CaVZnF₆ (calcium vanadium zinc fluoride) (space group P312) (+3.6% biaxial strain in the (0001) plane) was studied in DFT-HSE06, where its strain normal to the (0001) plane equals -5.296 %.